GGA-PBEsol gives a random distribution of nitrogen vacancies in titanium(III) nitride in Fm-3m, No. 225 (2.9 per 100 lattice sites, or 6% of the N sites) a shortest distance from N to the nearest N of 2.94 Å, a shortest distance from N to the nearest Ti of 2.01 Å and a shortest distance from Ti to the nearest Ti of 2.86 Å.